DFT results

Q: What does HSE06-D3(BJ)//r2SCAN+rVV10 with a ωB97M-V cluster correction give for the etch step (*O)3Si(CH3) + HF(g) + H2O(g) → (*O)3SiF + CH4(g) + H2O(g) (HF replacing CH3, with H2O as the proton's relay) on α-cristobalite SiO2(101) with 4.9 Si-CH3 per nm² (1.63 nm² cell) (remark: not checked against measurements)?
A: The total adsorption energy of the two co-adsorbed reactants (negative for exothermic adsorption) is -0.81 eV, the ΔE_rxn with reactants and products at infinite separation is -1.57 eV, the E(adsorbed products) − E(separated reactants) is -1.96 eV and the combined desorption energy of the two volatile products is 0.39 eV.

Q: What does HSE06-D3(BJ)//r2SCAN+rVV10 with a ωB97M-V cluster correction give for the etch step (*N)2(*NH)SiF + HF(g) + NH3(g) → (*N)(*NH)SiF2 + *NH + NH3(g) (HF breaking the Si-N back bond (to *N), with NH3 as the proton's relay) on β-Si3N4(0001) with a mixed termination of 6.0 OH nm⁻² and 6.0 NH nm⁻² (1.50 nm² slab model) (remark: not checked against measurements; a proton is already shared or passed in the adsorbed state; the surface is metastable, as it has a lower form)?
A: The total adsorption energy of the two co-adsorbed reactants (negative for exothermic adsorption) is -1.26 eV.